{"compound": "InGaZnO4 with an amorphous structure", "system": "O atom (bonded to 2 Ga and 2 Zn; 3.87 Å from the defect) at an O vacancy (charge 0; the missing O was bonded to 2 Ga and 1 Zn; nearest metals Ga at 1.6 Å, Zn at 1.6 Å, Ga at 1.7 Å, Zn at 3.1 Å and In at 3.3 Å)", "method": "HSE06 on r2SCAN geometries", "remark": "such values missed their lab check; a learned potential made the glass", "quadrupole coupling C_Q of ¹⁷O [MHz]": -1.65}